Simulation summary

Formula; Symmetry; System; Theory; Remark; Surface energy γ [J/m²]
YMn6Ge6; P6/mmm; (10-11) surface, 7.7 Å film; LDA; doubtful: it includes the strain energy of another functional's geometry; 2.33
CuIn2Sb2; #14; (001) surface plane, d_slab = 11.2 Å; r2SCAN+D4+SOC; doubtful: it includes the strain energy of another functional's geometry; 0.50
cobalt monoboride; #141; (110) surface plane, d_slab = 6.2 Å; PBEsol; -; 2.47
TaNbMo2; #123; (110) surface plane, d_slab = 9.0 Å; HSE06; doubtful: it includes the strain energy of another functional's geometry; 2.90
SrRh2O6; #162; (11-20) surface plane, d_slab = 10.4 Å; PBEsol; doubtful; 1.06
PtCu6; #139; (001) surface plane, d_slab = 11.4 Å; r2SCAN; -; 1.77
HfAuN; #166; (11-20) surface plane, d_slab = 10.5 Å; r2SCAN+rVV10+SOC; doubtful: it includes the strain energy of another functional's geometry; 1.78
Ag4TeSe5; #87; (110) surface plane, d_slab = 18.5 Å; r2SCAN+SOC; doubtful: it includes the strain energy of another functional's geometry; 0.41
perovskite LuGaO3; Pnma; (100) surface, 11.0 Å film; LDA; doubtful: it includes the strain energy of another functional's geometry; 1.69
AgCu5; #123; (110) surface plane, d_slab = 5.6 Å; r2SCAN; -; 1.50
Pd2Ni; #139; (100) surface plane, d_slab = 6.8 Å; SevenNet-0 (machine-learned potential); -; 1.56
MgZn2SSe2; #156; (11-20) surface plane, d_slab = 6.0 Å; PET-MAD-S 1.6 (machine-learned potential); -; 0.50
Mo2CSi; #187; (11-20) surface plane, d_slab = 5.9 Å; PBEsol; -; 2.64
tetragonal sodium borohydride; #137; (110) surface plane, d_slab = 9.0 Å; PET-OMat-S+D3(BJ) (machine-learned potential); -; 0.23
NaCd4As3; #166; (11-20) surface plane, d_slab = 8.9 Å; PBEsol; -; 0.50
Nb2Rh3Zn; #123; (110) surface plane, d_slab = 6.1 Å; SevenNet-l3i5 (machine-learned potential); -; 1.61
Zr3Ti2TaN6; #12; (010) surface plane, d_slab = 14.0 Å; HSE06; doubtful: it includes the strain energy of another functional's geometry; 2.54
MgHgS2; #8; (010) surface plane, d_slab = 8.2 Å; r2SCAN; -; 0.44
zinc hexafluorostannate; #148; (10-10) surface plane, d_slab = 7.6 Å; WC; -; 0.77
Mg2Pd3As2; #12; (010) surface plane, d_slab = 9.2 Å; r2SCAN; -; 1.08
Co3Al4; #160; (11-20) surface plane, d_slab = 4.1 Å; HSE06; doubtful: it includes the strain energy of another functional's geometry; 1.45
Ba4PtP; #15; (001) surface plane, d_slab = 9.5 Å; HSE06; doubtful: it includes the strain energy of another functional's geometry; 0.27
Co2NiAgAl4; #65; (100) surface plane, d_slab = 12.1 Å; HSE06; doubtful: it includes the strain energy of another functional's geometry; 1.79
BaRhIrSn2; #129; (100) surface plane, d_slab = 9.2 Å; LDA; doubtful: it includes the strain energy of another functional's geometry; 1.05
Pd13Ni2; P-1; (100) surface, 9.3 Å film; MACE-MPA-0 (machine-learned potential); -; 1.62
In4Bi; #12; (001) surface plane, d_slab = 11.0 Å; PBEsol; -; 0.47
Ti2NbZn3; #123; (110) surface plane, d_slab = 4.0 Å; HSE06; doubtful: it includes the strain energy of another functional's geometry; 1.89
CsLi2Sb; #59; (100) surface plane, d_slab = 14.3 Å; HSE06; -; 0.44
Co3Pt3Ni2; Immm; (100) surface, 3.6 Å film; HSE06; doubtful: it includes the strain energy of another functional's geometry; 1.83
Na2Cu2ZrS4; C2/m; (001) surface, 6.5 Å film; r2SCAN; -; 0.35
LaIrCoO6; #149; (11-20) surface plane, d_slab = 10.1 Å; PBEsol; -; 1.24
Hf4MnFe3; #123; (110) surface plane, d_slab = 11.0 Å; PBEsol; -; 2.47